First-principles data

Q: What does SCAN+rVV10 give for triclinic ScZn2SbSO5 (#1)?
A: The calculated E_g is 2.07 eV.

Task: estimate the PBEsol+DMFT result for tetragonal Hf2PdAg (#123).
Answer: calculated E_g 0.00 eV